Calculations on a surface Hf atom (bonded to 6 O, and to F of the adsorbate; 1.9 Å below the adsorbate-free surface's top heavy atom; one of 2 alike) beside reacted NF3 (split into FNO (with O from the slab, with no bond to the surface) and 2 × F (on Hf)) on hydroxylated m-HfO2(-111) surface with terminal OH, bridging OH and H2O coverages of 2.3, 2.3 and 2.3 nm⁻² (adsorbate coverage of 0.76 per nm²) with r2SCAN on r2SCAN+rVV10 geometries (remark: other products may be lower) yield a Bader charge of Hf (ground state) of 2.68 e, a Bader charge of Hf (with the core hole, counting its charge) of 2.86 e and a range of the initial-state Hf 4f7/2 shifts over the like atoms (highest less lowest) of 0.29 eV.